{"compound": "TaMnZn", "space_group": "Ama2", "method": "PET-OMat-S (machine-learned potential)", "bulk elastic modulus [GPa]": 170}
{"compound": "CsCl-type LiHg", "space_group": "Pm-3m", "method": "PET-MAD-S 1.6 (machine-learned potential)", "bulk elastic modulus [GPa]": 36}